Calculated properties

| Crystal | Space group | Functional | Remark | Electron effective mass [m₀] |
|---|---|---|---|---|
| LiZnPO4 | I-4 | r²SCAN | - | 0.54 |
| Au2AsPO8 | C2 | r²SCAN | doubtful | 2.92 |